DFT results

SiO2(101) (α-cristobalite, 4.9 single silanols/nm²), band of the Si-O stretch of OH bonded to Si (the 3rd highest in wavenumber of 3 such; one mode per cell) at the reacting site after the step O-H* + Si(nPr)(OMe)3 → O-Si(OMe)3* + C3H8, lateral cell size 1.6 nm² by DFT (PBEsol) (remark: such values missed their lab check in r2SCAN+rVV10; the product may have lower forms) → harmonic normal-mode frequency 893 cm⁻¹
sapphire (Al2O3), C_O–Zr_Al center, lowest-energy configuration for each charge state by DD-r2SCAN (remark: not checked against measurements) → relaxation volume in charge state 0 15.6 Å³
subsurface interstitial C under the stepped Rh(211) surface, 1.4 C atoms/nm², most stable site up to 2.15 Å deep by BEEF-vdW on rescaled rev-vdW-DF2 geometries (remark: the same calculation in rev-vdW-DF2 missed its lab check on pure metals) → absorption energy E_abs (C from gaseous CH4 minus 2 H2, negative values exothermic) 1.71 eV, ΔE relative to on-surface C 0.62 eV
TiO2/HfO2 superlattice (anatase structure, (001) orientation), repeated bilayers of 2 and 1 cation planes, free of stress, C2/c symmetry, axes follow the ideal anatase cell, labeled so that a ≤ b by r2SCAN+rVV10 (remark: this method missed its lab check) → soft phonon frequency for polarization along a 225 cm⁻¹, soft-mode wavenumber along b 225 cm⁻¹, soft-mode frequency along the c axis 141 cm⁻¹, fraction of the a-axis ionic permittivity due to the soft mode 0.18, relative weight of the soft mode in the phonon part of the permittivity (E ∥ b) 0.18, soft-mode fraction of the ionic dielectric constant along c 0.12
aluminum and niobium co-doped tetragonal-phase HfO2 (P42/nmc), at 6.25% and 6.25% of cation sites, respectively, in-plane cell vectors of the polar phase's (001) plane scaled by +2% biaxial strain, own orientation of lowest energy, one special quasi-random Hf28Al2Nb2O64 cell by r2SCAN+rVV10 (remark: this method missed its lab check; the tetragonal cell is distorted, and is tetragonal only on average) → E − E(monoclinic film) 84.4 meV per formula unit
amorphous In-Zn oxide (In:Zn = 2:1), Zn atom (neighbours O at 1.88, 1.91, 2.03 and 2.17 Å; nearest metal In at 3.05 Å; 3.6 Å from the defect) at an O vacancy (charge +2; the missing O was bonded to 3 In; nearest metals In at 2.1 Å, In at 2.5 Å, In at 2.8 Å, Zn at 3.0 Å and Zn at 3.3 Å) by HSE06 ΔSCF on r2SCAN geometries (remark: not checked against measurements; a learned potential made the glass; includes a lasting rearrangement of the glass; without the cell's charged background, about 0.2 eV higher per unit of positive charge) → Zn 2p core-level shift (CLS) from the mean Zn binding energy in the pristine film 0.09 eV
the first transition state in the aqueous oxidation of the Ge-Ge bond of Ge(GeH3)(OH)F-GeH3 (a cluster model of germanium) by HO2⁻, 3 further explicit waters, etchant at 1 mol/L, multistep oxidation; at this point: Ge-O forms by B3LYP-D4/C-PCM → Ge–Ge distance to the leaving group 2.451 Å, absolute value of the imaginary frequency 48 cm⁻¹, internuclear distance of the nascent Ge–O bond 3.374 Å, angle between the incoming and leaving groups at the reaction center 76 °
amorphous InGaZnO_x (In/Ga/Zn molar ratio 4/2/3), O atom (bonded to 3 In and 1 Zn; 2.93 Å from the defect) at an O vacancy (charge +2; the missing O was bonded to 4 In; nearest metals In at 2.3 Å, In at 2.5 Å, In at 2.6 Å, Zn at 3.2 Å and In at 3.4 Å) by r2SCAN meta-GGA (remark: such values missed their lab check; a learned potential made the glass) → ¹⁷O quadrupolar coupling constant C_Q 2.95 MHz, asymmetry parameter of the nuclear quadrupole interaction 0.19
N2O* dissociation to N2* + O* on Cl/Ir(111) with 7.8 Cl atoms/nm², simulation cell of 1.03 nm² in the surface plane by optB88-vdW//rev-vdW-DF2 (remark: the same calculation in rev-vdW-DF2 missed its lab check on clean surfaces' barriers; the layer rearranges into a higher form than its reference, and a lower one may exist; the search may have missed a lower arrangement of the layer) → activation barrier relative to the adsorbed reactant 0.40 eV, E_TS − E(separately adsorbed products) 1.89 eV, apparent activation barrier, referenced to the gas-phase reactant 0.17 eV
monoclinic ZrO2 (P21/c) alloyed with La and V at 9.38% and 9.38% of the metal sites, respectively, cell and ions relaxed to zero stress, single Zr26La3V3O64 SQS cell by HSE06 on r2SCAN+rVV10 geometries (remark: not checked against measurements; the polar phase is strongly distorted) → energy relative to the polar orthorhombic Pca2_1 phase 1.1 meV per formula unit
hydroxylated monoclinic-phase HfO2(-111) at 2.3 terminal plus 2.3 bridging OH per nm², reaction O-TaCl4* + H2O → O-TaCl3(OH)* + HCl (co-reactant's ligand exchange; following O-H* + TaCl5 → O-TaCl4* + HCl; the grafted Ta is bonded to two O of the surface), periodic cell with a 1.31 nm² cross section by r2SCAN+rVV10 (remark: the reference surface relaxed to a lower form; the saddle covers only part of the step; the surface rearranged as it relaxed) → change in zero-point energy from the adsorbed initial state to the transition state -0.04 eV, zero-point energy correction to the transition-state energy relative to the separated reactants 0.08 eV
interstitial O near the a-HfO2/a-In2O3 interface, inside the amorphous In2O3 film, 2.3 Å off interface 2, +2 state bonded to 1 indium and 1 oxygen, -2 state bonded to 3 indium by HISS (remark: one site in one model; not converged with the cell's size; the same calculation in HSE06 missed its lab check) → (+2/+1) charge transition level above the a-In2O3 VBM 1.55 eV, (+1/0) charge transition level above the a-In2O3 VBM 1.88 eV